{"formula": "ordered Rb3AuI0.5Br1.5", "sg": "C2", "xc": "DFT-LDA", "remark": "doubtful", "average electron effective mass [m0]": 0.58}